Computed values

Calculations on an O atom (in C3H11HfO6Ti; bonded to C and Ti; one of 2 alike) of the adsorbed product of the step Hf-O-H* + Ti(OMe)4 → Hf-O-Ti(OMe)3* + MeOH (earlier: HfCl4 binds at O-H and loses Cl as HCl, then H2O replaces the grafted group's Cl with OH, releasing HCl (three times)) on α-cristobalite SiO2(101) with 4.9 single silanols per nm² (coverage 0.61 per nm²) with r2SCAN on r2SCAN+rVV10 geometries (remark: the product may have lower forms) yield a Bader charge of O (ground state) of -1.16 e, a Bader charge of O (with the core hole, counting its charge) of -0.69 e, an adsorbate's gain of Bader electrons with the core hole (which overstates the charge transfer) of 0.08 and a range of the initial-state O 1s shifts over the like atoms (highest less lowest) of 0.14 eV.